amorphous In-Ga-Zn-O (In:Ga:Zn = 2:1:3), O atom (bonded to 3 In and 1 Zn; 2.62 Å from the defect) at interstitial H (charge -1; as a hydroxyl; nearest metals Zn at 2.5 Å, In at 2.5 Å, Zn at 2.5 Å, Zn at 2.6 Å and In at 2.7 Å) by HSE06 on r2SCAN geometries (remark: such values missed their lab check; a learned potential made the glass; it may ionize in a larger cell; metals trap two of the electrons, and in HSE06 such forms are almost never as stable as charge +1) => ¹⁷O quadrupole coupling C_Q (eQV_zz/h) 1.82 MHz
diamond-cubic germanium (Fd-3m), substitutional N atom complexed with a substitutional Al atom, total spin moment of 1 μB in the -1 charge state and 0 μB in the -2 charge state by HISS (remark: one charge is never the lowest (negative U); such values missed their lab check) => reorganisation energy λ for q = -1, starting at the q = -2 equilibrium geometry 0.39 eV, Huang–Rhys S of the final charge state -1 after a vertical transition at the geometry of charge state -2 24, ħΩ (charge -1, -1/-2 configuration coordinate) 16 meV, reorganisation energy λ for q = -2, starting at the q = -1 equilibrium geometry 0.33 eV, Huang–Rhys S of the final charge state -2 after a vertical transition at the geometry of charge state -1 21, ħΩ (charge -2, -1/-2 configuration coordinate) 16 meV
reaction Al(CH3)2Cl2* + Cu* → Al(CH3)Cl2* + Cu(CH3)* on Al/Cu-terminated θ-CuAl2(101) by optB88-vdW//rev-vdW-DF2 (remark: this method puts whole depositions too far uphill) => reaction energy for separately adsorbed reactants and products -0.02 eV
(2×1)-reconstructed Si(100) surface with each dimer atom capped by one F, C atom (in C5H2F6O2; bonded to 3 F and C; C-F 1.33 to 1.36 Å, C-C 1.54 Å) of reacted hexafluoroacetylacetone (enol) (inserted into a surface Si-Si bond), surface concentration Γ = 0.85 nm⁻² by r2SCAN ΔSCF on r2SCAN+rVV10 geometries (remark: its lab check passed, but had no case like this; other products may be lower) => E_B(C 1s) (adsorbate-free surface E_vac = 0, calibrated to one experimental line) 297.78 eV
α-gallium nitride, Ca incorporated on the Ga sublattice complexed with As incorporated on the N sublattice, charge +2, spin 1/2, about C1 symmetry, nucleus: Ga with 3 N at 1.91 to 1.93 Å and 1 As at 2.36 Å, 2.36 Å from the atom with the most spin by DD-PBE0 on HSE06 geometries => C_Q(⁶⁹Ga) 25.5 MHz, site spin magnetisation (Voronoi-cell integration) 0.031 electrons
amorphous In-Ga-Zn-O (In:Ga:Zn = 4:2:3), In atom (bonded to 6 O; 3.97 Å from the defect) at an O vacancy holding one H (charge -1; as H on metal; the missing O was bonded to 3 In and 1 Zn; nearest metals In at 2.0 Å, In at 2.0 Å, Zn at 2.3 Å, In at 2.7 Å and Zn at 3.2 Å) by LAK on r2SCAN geometries (remark: such values missed their lab check, which had only other elements; a learned potential made the glass; it may ionize in a larger cell; metals trap two of the electrons, and in HSE06 such forms are almost never as stable as charge +1) => C_Q (e²qQ/h) of ¹¹⁵In -173 MHz
amorphous oxide of Ga and Zn in the atomic ratio 5:1, O atom (bonded to 3 Ga; 3.11 Å from the defect) at an O vacancy holding two H (charge +2; as one H on metal and a hydroxyl; the missing O was bonded to 3 Ga; nearest metals Ga at 1.8 Å, Ga at 2.0 Å, Ga at 2.2 Å, Ga at 3.1 Å and Zn at 3.6 Å) by HSE06 on r2SCAN geometries (remark: such values missed their lab check; a learned potential made the glass) => ¹⁷O quadrupole coupling C_Q (eQV_zz/h) 4.25 MHz
amorphous oxide of Ga and Zn in the atomic ratio 1:1, Zn atom (bonded to 4 O; 3.89 Å from the defect) at an O vacancy with one H 2.2 Å away (charge -1; as H on metal; the missing O was bonded to 2 Ga and 2 Zn; the metals nearest to the vacant site are Ga at 1.4 Å, Ga at 1.6 Å, Zn at 2.1 Å, Zn at 2.6 Å and Zn at 2.7 Å) by LAK on r2SCAN geometries (remark: such values missed their lab check; a learned potential made the glass; metals trap two of the electrons) => nuclear quadrupole coupling constant C_Q of ⁶⁷Zn 35.5 MHz
interstitial H near the interfaces of the ZrO2/SiO2 stack on Si(001), 2.0 Å into the amorphous ZrO2 from interface 3, the second interface of SiO2 with ZrO2, bonded to 1 O at charge +1, bonded to 2 Zr at charge -1, Fermi level at the VBM of Si, against H2 molecules by HSE06 (remark: one site in one model; not converged with the cell's size; its depth differs with its charge; not checked against measurements) => defect formation energy in charge state -1 0.84 eV
amorphous GeS2, one HF molecule, at one cell's bottleneck, centred 3.3 Å from the nearest atom of the undisturbed glass, closest contact H to S 2.70 Å by transition-state theory on r2SCAN+rVV10 (remark: not checked against measurements; a learned potential made the glass; may hold only below about 10^4 Pa; uncertain by an order of magnitude or more; a real film may be far more permeable) => log10 of that cell's dilute-gas permeability in mol/(m s Pa) at 25 °C -8.4
the reaction CH3OH* → CH2OH* + H* on Mo(110) precovered with 8.9 Cl per nm², 1.12 nm² cell by RPBE//rev-vdW-DF2 (remark: not checked against measurements; the layer rearranges into a higher form than its reference, and a lower one may exist) => reaction energy for separately adsorbed reactants and products 2.05 eV
initial complex formed between Ru(CH2CHCH2)2 and HCl in the gas phase before the oxidative-addition step that yields RuH(CH2CHCH2)2Cl, spin-zero state by ωB97X-D3(BJ) => S − S(separated reactants) at 298 K and 1 bar -132.6 J/(mol K), total Hirshfeld charge of the reactant 1 fragment -0.17 e
single Re atom on unsupported 1H-phase MoTe2 monolayer with one Mo atom removed, transition-state structure for through-plane migration across the sheet by r2SCAN+rVV10 => E_def(sheet) 3.57 eV
wurtzite zinc oxide, Li interstitial complexed with N incorporated on the O sublattice, lowest-energy structure taken separately for each charge by DD-r2SCAN (remark: not checked against measurements) => lowest principal elastic dipole moment at charge 0 (positive sign: defect expands the lattice) 5.1 eV, P_2 (q = 0), elastic dipole tensor eigenvalue with P_1 ≤ P_2 ≤ P_3 (positive for expansion) 5.2 eV, largest principal value of the elastic dipole tensor in charge state 0 (positive for lattice expansion) 6.0 eV
gaseous Hf(SiHCl2)I3 by ωB97X-D3(BJ) => μ_tot 1.68 D
amorphous In-Ga-Zn-O (In:Ga:Zn = 4:1:1), O atom (bonded to 3 In and 2 Zn; 3.55 Å from the defect) at interstitial H (charge +1; as a hydroxyl; nearest metals Ga at 2.6 Å, In at 2.6 Å, In at 2.8 Å, In at 3.0 Å and In at 3.3 Å) by r2SCAN (remark: such values missed their lab check; a learned potential made the glass; the structure isn't a minimum in HSE06; includes a lasting rearrangement of the glass) => ¹⁷O quadrupole coupling C_Q (eQV_zz/h) 2.47 MHz, EFG tensor asymmetry 0.88
AlN (10-10) surface, no adsorbates, etch step *AlCl2 + Cl2(g) → *AlCl2-Cl + Cl (on 1 Al and 1 N), where Cl is shared with Al (Cl2 splitting its Cl-Cl bond; once the site has reacted with 2 Cl2), in-plane supercell area: 0.93 nm2 by HSE06-D3(BJ)//r2SCAN+rVV10 (remark: not checked against measurements; other bonds change too; the product is barely a minimum; the product isn't quite the equation's) => reaction energy from the separated reactants to the product -3.23 eV
Si0.5Ge0.5(100)-(2×1), with one H on each dimer atom, then modified (H replaced by Cl: 4.9 per nm²), recoil ejection of GeCl from the surface, kick along the outward normal to the group GeCl as a whole, which has 2 Ge-Si and 1 Ge-Ge bonds to the surface and whose Ge lies 2.10 Å below the highest atom, 1.22 nm² cell at 0 K, one trajectory after a recoil of 7.221 eV by r2SCAN molecular dynamics => net restoring force F acting on the recoiling GeCl at 16.19 fs 3.11 eV/Å, net restoring force F acting on the recoiling GeCl at 31.59 fs 4.00 eV/Å, net restoring force F acting on the recoiling GeCl at 51.39 fs 2.37 eV/Å, net restoring force F acting on the recoiling GeCl at 75.59 fs 1.28 eV/Å, net restoring force F acting on the recoiling GeCl at 104.19 fs 1.06 eV/Å, net restoring force F acting on the recoiling GeCl at 139.39 fs 0.97 eV/Å
Ru(0001) with one hcp-bound O atom per four top-layer Ru atoms (2×2 periodicity), P atom (bonded to 3 O and C) of intact adsorbed BuPO3H2, surface concentration Γ = 0.57 nm⁻² by PBEsol ΔSCF on r2SCAN+rVV10 geometries (remark: not checked against measurements) => core-level P 2p3/2 binding-energy shift (relative to P bonded to 3 O and C in gaseous BuPO3H2, after adding the adsorbate-free surface's work function) -0.60 eV
diffusion of the pair of substitutional S and a vacancy on Ru sites along the Σ9 (221)[1-10] symmetric tilt grain boundary in CsCl-type RuAl by r2SCAN (remark: not checked against measurements; a path might leave an antisite behind) => ΔE_m ([1-10]) 1.99 eV, ΔE_m ([11-4]) 3.22 eV
gas-phase abstraction Ru(cymene)(tmm) + F → Ru(cyclo[C(CH(CH3)2)CHCHC(CH2)CHCH])(tmm) + HF, cymene: p-cymene, tmm: trimethylenemethane by r2SCAN-D4//ωB97X-D3(BJ) (remark: the same calculation in ωB97M-V missed its lab check on transition metals' reaction enthalpies) => reaction enthalpy ΔH_r (298 K) -198.7 kJ/mol
α-cristobalite SiO2(101) with 4.9 single silanols per nm², band of the Si-O stretch of O bonded to Hf and Si (mixed with the Hf-O stretch of O bonded to Hf and Si; one mode per cell) at the reacting site before the step Hf-O-H* + Hf(NMe2)4 → Hf-O-Hf(NMe2)3* + HNMe2 (earlier: HfCl4 binds at O-H and loses Cl as HCl, then H2O replaces the grafted group's Cl with OH, releasing HCl (three times)), 1.6 nm² cell by PBEsol (remark: such values missed their lab check in r2SCAN+rVV10) => harmonic vibrational wavenumber ν̃ 1036 1/cm
surface reaction CH2CHCH2* → CH2CCH2* + H* on silicon-terminated NiSi2(111) precovered with 5.2 CH3/nm², periodic surface cell of 1.15 square nanometres by RPBE//rev-vdW-DF2 => reaction barrier measured from the adsorbed reactant 1.55 eV, activation barrier for the back reaction starting from separately adsorbed products 1.02 eV, ΔE_a,app (covered − clean), with gas-phase reference states 0.74 eV
bare (100) face of TiN, adsorbed product of the step ZnEt2 → ZnEt* + Et*, surface concentration Γ = 0.86 nm⁻² by r2SCAN on r2SCAN+rVV10 geometries (remark: the product may have lower forms) => surface work function in the presence of the adsorbate 3.41 eV
a Ge dangling bond (backed by two Si and one Ge) near the interface of SiO2 on relaxed Si0.5Ge0.5(001), 1.4 Å into the Si0.5Ge0.5 from interface 1, total charge 0, reaction: Ge• + H2 → Ge-H + H by HISS (remark: one path at one site in one model; an end point may not be fully relaxed; the same calculation in HSE06 missed its lab check) => ΔE(∞), reactants and products each at infinite separation 1.38 eV
a shorted capacitor of polar (Pca21) ZrO2 (001) between Ti-ended TiN(111) electrodes, 8 cation planes thick, rock-salt TiN strained to fit the film, abrupt single-domain model, polarization counted from cubic fluorite, with 1/2 N added for each outermost cation at its top interface, polarized away from the top interface by r2SCAN+rVV10 (remark: not checked against measurements; a band edge is near the Fermi level in r2SCAN+rVV10, so carriers may spill into the film) => zero-field out-of-plane polarisation of the structure at the film centre, referenced to the cubic fluorite phase 44.9 μC cm⁻², displacement field D in the middle of the film 43.1 μC cm⁻²
Ti–O scission reaction between HF and a water-solvated titanium silicate cluster (TiF3-OSi(OH)3), pathway with the entering group first bound to the metal, at 1 M etchant with 3 more explicit waters by ωB97M-V/C-PCM//B3LYP-D4 (remark: this method missed its lab check; includes the metal's uptake of water; the metal may hold too few waters; forms with a further bridge, which can be much lower, were left out) => Gibbs free energy of association of the separated reactants into the reactant complex at 25 °C -40.6 kJ/mol, Gibbs energy of activation for TS1 measured from the separated reactants (Ti-F formation and H transfer, 25 °C) -12.6 kJ/mol, free-energy difference at 25 °C (first intermediate, with the bond intact and a non-water entering group attached to the metal, minus separated reactants) -42.5 kJ/mol, second-intermediate free energy referenced to the free reactants (bond not yet broken, entering group other than water bonded to the metal, 25 °C) -61.3 kJ/mol, free energy of the third transition state (Ti-O bond breaking) with respect to the isolated reactants at 25 °C -14.8 kJ/mol, relative Gibbs energy of the post-reaction complex (25 °C, separated reactants as zero) -57.7 kJ/mol
AsH3(ads) on clean Ni(111), coverage 1.20 per nm², reacted: split into As (on Ni) and 3 × H (on Ni), 3 As-H bonds opened by rev-vdW-DF2 (remark: the same calculation in r2SCAN+rVV10 missed its lab check; other products may be lower) => energy change on reactive adsorption of the gas-phase molecule (negative if exothermic) -3.60 eV
fluorinated β-phase Ga2O3(010) with 11.6 F per square nanometre, ligand transfer F* + Al(CH3)3 → CH3* + AlF(CH3)2, which hands CH3 to a top Ga atom (originally bonded to 3 F and 2 O), in-plane supercell area: 1.37 nm2 by HSE06-D3(BJ)//r2SCAN+rVV10 (remark: r2SCAN+rVV10 missed its lab check on barriers; a bond has opened before the start, over an unknown barrier; a more strongly bound state lies off this path; the saddle may be that of another motion; the surface is metastable, as it has a lower form) => overall barrier including desorption (largest rise from any state to a later one) 1.54 eV
Si on Ru's site in amorphous Ru50Ti50, mean over sites by RPBE on r2SCAN geometries (remark: not checked against measurements; a learned potential made the glass; sites were chosen for an easy hop of the host's atom) => solute–vacancy binding energy for an adjacent Ru vacancy (positive = attraction) -0.12 eV, migration barrier into a neighboring Ru vacancy 0.51 eV
single-layer WSe2, one impact of a neutral 5 eV H atom, at normal incidence, trajectory 0.51 Å from the outermost Se and 1.48 Å from W lying 1.7 Å below the top, 0 K substrate, depths referenced to the uppermost host atom, positive downward, negative above it by r2SCAN molecular dynamics (remark: one trajectory, not a mean) => depth of the incident particle at 11.4 fs -1.12 Å, depth of the incident particle at 13.5 fs -1.34 Å, depth of the incident particle at 17.6 fs -1.79 Å, depth of the incident particle at 21.7 fs -2.27 Å, depth of the incident particle at 25.8 fs -2.74 Å, depth of the incident particle at 29.9 fs -3.20 Å
Hf0.75Zr0.25O2:Mg (Pca2₁, 3.12% cation-site substitution, 1.56% of O sites vacant for charge balance), stress-free, one SQS (Hf23Zr8MgO63), homogeneous switching, polar layers become spacers and spacers become polar by r2SCAN+rVV10 (remark: this method missed its lab check; another path to the same state is lower; real films switch at far lower fields) => E_c (intrinsic, max. path slope, forward) 17.8 MV/cm, intrinsic switching field from the maximum slope of the energy path, backward 15.3 MV/cm